Crystal	Symmetry	System	Method	Remark	Electronic density of states near the Fermi level (within about 0.2 eV) [states/eV per atom]
SrCa4Ag2(100) surface	P21/m	7.7 Å film	DFT-r2SCAN	-	0.749
TiAl (titanium aluminide)	Pmma	(010) facet, 9.7 Å film	DFT-HSE06	-	0.564
V2Pd2C	R-3m	-	HSE12s	-	0.696
Au8Ag(110) surface	I4/mmm	6.1 Å film	MS0	doubtful	0.327
MgPtIn(110) surface	F-43m	8.9 Å film	mBEEF	-	0.420
Ag2In(100) surface	Pnma	11.9 Å film	DFT-HSE06	doubtful	0.314
Y5Bi4S	I4/m	(001) surface, 12.3 Å film	MVS	-	0.236
HfZr4Ag(110) surface	P4/mmm	8.8 Å film	DFT-HSE06	-	1.247
NiCu3	I4/mmm	(100) surface, 7.1 Å film	DFT-HSE06	doubtful	0.199
Pt4Ag	C2/m	-	vdW-DF-cx	-	1.428
WCu4Al3(110) surface	P4/mmm	9.7 Å film	DFT-r2SCAN	doubtful	0.260
Sc2ZrNiAu2Al3	-	(010) film, about 12 Å thick ({10-10} on the underlying hexagonal axes), with Hg for the outermost Au	DFT-PBEsol	-	0.653